Calculated properties

At the r2SCAN level, Li$_{2}$UMo$_{2}$O$_{10}$(1 0 0) surface (#2) shows an ionization energy of 7.21 eV.
According to PET-MAD, on structures that it relaxed and DFT didn't, LiNiSn(0001) surface (#194) (remark: on (0001), next to Ni) has a barrier to splitting gaseous H2 by a learned potential, which relaxed the structures of 0.21 eV and an energy of H2's fragments side by side by a learned potential, which relaxed the structures of -0.06 eV.
According to HSE06, MgAuScO3 (R3m) has a calculated least direct gap of 3.25 eV and a calculated band gap with spin-orbit coupling of 2.98 eV.
According to r2SCAN, TlRu2O6 (Fd-3m) has a largest atomic moment of 0.93 μB, a magnetisation of 0.00 T, a size of the spin polarisation at Fermi level of 0.00 % and a lead of parallel spins over the best other order of -64 meV per magnetic atom.
At the r2SCAN level, chalcopyrite CuAlS$_{2}$ shows a formation energy of -0.98 eV per atom.
At the RPBE level, Na$_{5}$Ir$_{4}$O$_{12}$(0 0 1) surface (#2) (slab: large) (remark: relaxed again to a volume 9% larger than its try's) shows an adsorption energy of O by RPBE of 3.17 eV, an adsorption energy of OOH by RPBE of 4.49 eV and an adsorption energy of O less that of OOH by RPBE of -1.33 eV.
At the r2SCAN level, Mn$_{4}$As$_{3}$Te (#65) shows a formation energy of -0.38 eV per atom.
According to r²SCANh, Ag$_{15}$InAl$_{16}$Se$_{24}$S$_{8}$ (#1) has a volume of 23.8 Å³ per atom.
At the r²SCAN+rVV10 level, Tl$_{2}$ZnTe$_{2}$ (#72) shows a volume of 32.9 Å³ per atom.
According to r2SCAN, IrOs$_{2}$O$_{6}$ (#58) has a volume of 10.6 Å³ per atom.
According to HSE06, ZnMoN2 (P63mc) has a calculated least direct gap of 2.11 eV and a calculated band gap with spin-orbit coupling of 0.78 eV.
According to r²SCAN+rVV10, CsAl$_{7}$O$_{2}$N$_{6}$ (#119) has a shear modulus of 87 GPa and a Young's modulus of 222 GPa.
At the HSE06 level, Ga$_{3}$AsTe$_{3}$ (#160) shows a calculated least direct gap of 1.47 eV and a calculated band gap with spin-orbit coupling of 1.23 eV.
According to r²SCAN+U, La$_{2}$NiGaO$_{6}$ (#12) has a calculated band gap of 0.30 eV.
According to r2SCAN, Bi$_{2}$O$_{2}$(SO$_{3}$) (#1) (no spin) has a volume of 14.2 Å³ per atom.
According to HSE06, Li$_{2}$Sr$_{4}$BiAsTe$_{2}$ (#59) has a calculated least direct gap of 1.62 eV and a calculated band gap with spin-orbit coupling of 1.27 eV.
Experimentally, Mg2TiO4 (Fd-3m) has a density of 3.52 g/cm³ (single crystal, synthetic octahedral crystals, specific gravity). According to PBEsol, normal spinel Mg$_{2}$TiO$_{4}$ (#227) has a density of 3.62 g/cm³ and an energy above competing phases of 7 meV/atom.
According to r2SCAN, Hf$_{2}$ZrOs$_{3}$Ir$_{3}$Al$_{3}$ (#156) has a volume of 15.5 Å³ per atom.
According to r2SCAN, Nb$_{2}$Ru$_{5}$SiB$_{2}$ (#127) has a bulk modulus of 296 GPa.
At the GW (G0W0 from r²SCAN) level, KNH2 (P21/m) shows a calculated band gap of 5.07 eV.
Experimentally, MnSi (P213) has a formation enthalpy of -14.48 kcal/mol (298 K). At the r2SCAN level, MnSi (#221) (no spin) shows a formation energy of -0.11 eV per atom.
At the HSE06 level, Ba$_{4}$Sb$_{2}$O (#129) shows a calculated least direct gap of 1.12 eV.
According to r2SCAN, Fe19Ga3GeTe4 (Pmm2) has a density of 7.54 g/cm³, an energy above competing phases of 110 meV/atom, a cohesive energy of 4.10 eV/atom and a states at Fermi level of 0.43 per eV per atom.
According to r2SCAN, Tl$_{2}$Pd$_{3}$S$_{4}$ (#69) has a volume of 22.7 Å³ per atom.